HSE06-D3(BJ)//r²SCAN+rVV10 predicts that the reaction O-AlEt2* + N2H4 → O-AlEt(NHNH2)* + C2H6 (co-reactant's ligand exchange; following O-H* + AlEt3 → O-AlEt2* + C2H6; the grafted Al is bonded to one O and one OH of the surface) on α-cristobalite SiO2(101) with 4.9 single silanols per nm² (1.63 nm² cell) has a slab LUMO energy relative to vacuum after the reaction step (any gaseous product removed) of -1.02 eV.